Crystal; Space group; System; Functional; Mean atomic volume [Å3/atom]
Hf₂WSe₃Te₃; Cm, no. 8; under 4 GPa pressure; r2SCAN+rVV10; 24